| Compound | Symmetry | Case | Method | Remark | Result |
|---|---|---|---|---|---|
| Ba1 Li2 Na2 P2 | R$\bar{3}$m | - | r2SCAN+D3(BJ)-ATM | - | m$_e$* 0.41 m_0 |
| Pb1 Si1 Sn2 | I$\bar{4}$2d | +2% uniaxial strain along [110], other dimensions held | MACE-MPA-0 (machine-learned potential) | without LO-TO splitting | top zone-centre optical mode 239 cm⁻¹ |
| Ni1 Ta1 Ti2 | P4/mmm | - | HSE06 | - | volume per atom 15.5 A^3/atom |
| Pb3HgSeTe3 | Amm2 | - | r2SCAN | - | m$_e$* 0.22 m_0 |
| Ba1 Ge3 Sn1 Sr3 | Pmm2 | - | r2SCAN | without LO-TO splitting | top zone-centre optical mode 180 cm⁻¹ |
| Ag1 Lu1 O1 | P4/nmm | - | HISS | - | electronic density of states near the Fermi level (within about 0.2 eV) 0.145 states/eV per atom |
| O1 S8 W3 | Cmmm | - | vdW-DF-cx | - | volume per atom 26.1 A^3/atom |
| CuAlSi2O6 | R32 | - | SevenNet-0 (machine-learned potential) | - | volume per atom 8.7 A^3/atom |
| Ba1 Cl1 O1 | C2/m | - | PBEsol+D3 | - | E$_f$ -2.50 eV per atom |
| HgZn4SeTe4 | Cm | +1.5% biaxial strain in the (001) plane | r2SCAN | - | strain-induced change in total energy 2.641 meV/atom; average in-plane stress (σ$_{xx}$ + σ$_{yy}$)/2 (tensile > 0) 0.974 GPa |
| ZrTa2MoB4 | Pmm2 | - | r2SCAN | - | volume per atom 11.5 A^3/atom |
| Ag1 Cu1 Sn1 Y2 | Pm | - | LDA | doubtful: it includes the strain energy of another functional's geometry | E$_{mix}$ (ref. Y$_2$Cu$_2$Sn and Y$_2$Ag$_2$Sn, both Cmmm) 8.733 meV/atom |
| MnNi2CuN | P4/mmm | - | HSE06 | not the ground state | magnetic moment 1.00 μ_B/atom |
| Ca4NPTe | Cmcm | on the lattice of Ca4NAsTe | PBEsol | - | minimum optical phonon frequency ω$_{min}$ at the Γ point (imaginary modes negative) -33.91 cm⁻¹ |
| As1 Ga1 In1 Sb1 | P3m1 | - | r2SCAN | - | unit-cell edge length a 4.311 Å; length of lattice vector c 7.178 Å; D$_{calc}$ 5.479 g/cc; average nearest-neighbor distance 2.620 Å |
| MgAg2Sn | P4/mmm | - | MS1 | doubtful | average Fermi velocity 10.94 10⁵ m/s |
| Rh3 Ru1 Sn8 | P422 | - | HSE06 | - | electronic density of states near the Fermi level (within about 0.4 eV) 0.295 states/eV per atom; maximum zone-centre phonon frequency ω$_{max}$ of the modelled cell 250.6 cm⁻¹ |
| Nb1 Si4 Ti1 Zr2 | Pm | - | MACE-MPA-0 (machine-learned potential) | without LO-TO splitting | top zone-centre optical mode 388 cm⁻¹ |
| Ge2 N2 S1 | I4/mmm | - | r2SCAN+SOC | - | E$_f$ 0.26 eV per atom |
| Ga3 Hf1 Ni1 Zr1 | R3m | - | HSE12s | - | electronic density of states near the Fermi level (within about 0.4 eV) 0.599 states/eV per atom |
| O7 Sc2 Sn2 | C2/m | - | PBEsol | - | Debye temperature (elastic) 402.3 K |
| Hf2 Ru3 Sn1 | P$\bar{3}$m1 | - | PET-OMat-S (machine-learned potential) | - | minimum optical phonon frequency ω$_{min}$ at the Γ point (imaginary modes negative) 133.8 cm⁻¹ |
| Hf3 S6 Se4 Zr2 | P3m1 | at 1 GPa | rVV10 | - | volume per atom 23.4 A^3/atom |
| Cu2 Ni1 P4 Pt1 Sr4 | Imm2 | +2% biaxial strain in the (001) plane | PBEsol | - | minimum optical phonon frequency ω$_{min}$ at the Γ point (imaginary modes negative) 72.40 cm⁻¹ |